Simulation summary

Task: estimate the LDA result for SrMnTiSe4 (Imma) (+3% biaxial strain in the (001) plane).
Answer: net moment 0.71 μB/atom

Q: What does PBE give for NiCuSn2 (P-6m2)?
A: The density of states within about 0.2 eV of the Fermi level is 0.400 states/eV per atom.

Q: What does SevenNet-l3i5 (machine-learned potential) give for AlInCu₂O₄ (P3̄m1, #164)?
A: The bulk modulus is 148 GPa.

Task: estimate the r²SCAN+D3(BJ) result for GaIn₂ScO₆ (R3, #146).
Answer: energy of formation -2.40 eV/atom